ordered In0.75Ga0.25Se0.75S0.25 (Cm), uniaxial [001] strain of +1.5% by rVV10 (remark: doubtful: the gap is so narrow that the bands may be crossed or inverted) => calculated minimum direct band gap 0.181 eV